First-principles data

Formula & Space group & Case & Method & Result \\
\hline
rhombohedral InLaS$_2$ & #166 & at 1.5 GPa & AM05 & mean electron effective mass 1.09 m_e \\
Ge2TeSe6 & P-31m & - & rev-vdW-DF2 & volume 24.9 Å³/atom \\
InScCl6 & C2 & - & HSE06+D3 & theoretical band gap 4.91 eV \\
Mg5STe4 & Imm2 & - & r2SCAN & hole mass (harmonic mean over directions) 0.616 m_e \\
orthorhombic Pd$_2$Ta$_2$GeSi & #26 & - & r2SCAN & density of states within about 0.4 eV of the Fermi level 0.492 states/eV per atom; shear modulus (Hill average) 76.63 GPa; Young's modulus (Hill average) 204.5 GPa; Poisson's ratio (Hill average) 0.335; longitudinal speed of sound in a polycrystal 5.029 km/s; transverse speed of sound in a polycrystal 2.507 km/s \\
monoclinic CrZr$_2$HfN$_4$ & #5 & - & MACE-MPA-0 (machine-learned potential) & bulk modulus 232 GPa \\
C2H6Cd & P21/c & - & r2SCAN+D3(BJ) & mean electron effective mass 0.76 m_e \\
In & R-3m & - & WC & density of states within about 0.2 eV of the Fermi level 0.480 states/eV per atom; mean Fermi velocity 11.83 10⁵ m/s \\